Computed values

fluorite-type PtSn₂ by r2SCAN meta-GGA -> superconducting transition temperature for μ* = 0.10 0.15 K, superconducting transition temperature for μ* = 0.16 0.00 K
orthorhombic HfTi₂O (Cmmm) by PBEsol + SOC -> superconducting transition temperature for μ* = 0.10 0.00 K, superconducting transition temperature for μ* = 0.16 0.00 K
rhombohedral Pd₇P₃ (R3̄) by DFT (PBEsol) -> superconducting transition temperature for μ* = 0.10 1.3 K, superconducting transition temperature for μ* = 0.16 0.41 K
orthorhombic zirconium diphosphide (Pnma) by r2SCAN meta-GGA -> superconducting transition temperature for μ* = 0.10 0.00 K, superconducting transition temperature for μ* = 0.16 0.00 K
CaCu5-type YCu₅ (P6/mmm) by r2SCAN meta-GGA -> superconducting transition temperature for μ* = 0.10 0.00 K, superconducting transition temperature for μ* = 0.16 0.00 K
monoclinic Mg₃Co₂Ga₇ (C2/c) by DFT (PBEsol) -> superconducting transition temperature for μ* = 0.10 0.30 K, superconducting transition temperature for μ* = 0.16 0.00 K
tetragonal TiPt₈ (I4/mmm) by PBEsol + SOC -> superconducting transition temperature for μ* = 0.10 0.11 K, superconducting transition temperature for μ* = 0.16 0.00 K
tetragonal Hf₄AlAs (I422) by PBEsol + SOC -> superconducting transition temperature for μ* = 0.10 0.00 K, superconducting transition temperature for μ* = 0.16 0.00 K
A15 Nb₃Ir by r2SCAN meta-GGA -> superconducting transition temperature for μ* = 0.10 2.1 K, superconducting transition temperature for μ* = 0.16 0.58 K
hexagonal Ni₂ZrSb (P6₃/mmc) by PBEsol + SOC -> superconducting transition temperature for μ* = 0.10 1.0 K, superconducting transition temperature for μ* = 0.16 0.20 K
MgAu2Ga (P63/mmc) by r2SCAN meta-GGA -> superconducting transition temperature for μ* = 0.10 0.00 K, superconducting transition temperature for μ* = 0.16 0.00 K
cubic Y₄Rh₇Sn₆ (Im3̄m) by r2SCAN meta-GGA -> superconducting transition temperature for μ* = 0.10 0.23 K, superconducting transition temperature for μ* = 0.16 0.00 K
cubic Ba₃Ir₄Sn₄ (I4̄3m) by PBEsol + SOC -> superconducting transition temperature for μ* = 0.10 0.65 K, superconducting transition temperature for μ* = 0.16 0.11 K
rhombohedral La₈As₄Se₃S (R3̄m) by r2SCAN meta-GGA -> superconducting transition temperature for μ* = 0.10 0.00 K, superconducting transition temperature for μ* = 0.16 0.00 K
orthorhombic CuAl (Pnma) by r2SCAN meta-GGA -> superconducting transition temperature for μ* = 0.10 0.00 K, superconducting transition temperature for μ* = 0.16 0.00 K
1T-palladium ditelluride by PBEsol + SOC -> superconducting transition temperature for μ* = 0.10 1.7 K, superconducting transition temperature for μ* = 0.16 0.55 K
orthorhombic Sc₂Se (Cmcm) by r2SCAN meta-GGA -> superconducting transition temperature for μ* = 0.10 0.00 K, superconducting transition temperature for μ* = 0.16 0.00 K
orthorhombic Ca₂Pd₂Ag (Immm) by r2SCAN meta-GGA -> superconducting transition temperature for μ* = 0.10 0.00 K, superconducting transition temperature for μ* = 0.16 0.00 K
orthorhombic Sc₂SiS (Cmcm) by r2SCAN meta-GGA -> superconducting transition temperature for μ* = 0.10 0.15 K, superconducting transition temperature for μ* = 0.16 0.00 K
rhombohedral Li₃Al₂ (R3̄m) by r2SCAN meta-GGA -> superconducting transition temperature for μ* = 0.10 0.00 K, superconducting transition temperature for μ* = 0.16 0.00 K
cubic AlTi₃N₄ (Pm3̄m) by r2SCAN meta-GGA -> superconducting transition temperature for μ* = 0.10 13 K, superconducting transition temperature for μ* = 0.16 7.0 K
rhombohedral Ti₄C₃O (R3̄m) by r2SCAN meta-GGA -> superconducting transition temperature for μ* = 0.10 9.6 K, superconducting transition temperature for μ* = 0.16 4.2 K
Mg3Ir (P63cm) by PBEsol + SOC -> superconducting transition temperature for μ* = 0.10 0.00 K, superconducting transition temperature for μ* = 0.16 0.00 K
orthorhombic MgAg₄Al (Amm2) by r2SCAN meta-GGA -> superconducting transition temperature for μ* = 0.10 0.11 K, superconducting transition temperature for μ* = 0.16 0.00 K